Simulation summary

Compound & System & Theory & Remark & ⁹¹Zr anisotropic hyperfine coupling constant b (A∥ = a + 2b) [MHz] \\
\hline
monoclinic ZrO2 & calcium–chlorine complex (Ca_Zr–Cl_O), charge -2, spin 1/2, on the O site with 3 Zr at a mean 2.09 Å, about C1 symmetry, nucleus: Zr with 6 O at 2.05 to 2.29 Å and 1 Cl at 2.47 Å, with the most spin & r2SCAN on HSE06 geometries & hardly checked against measurements for such a metal; the orbital term is left out, and may be large; the isotropic part lacks core polarization; in a test radical the isotropic part was over 25% off the all-electron value & -7.98 \\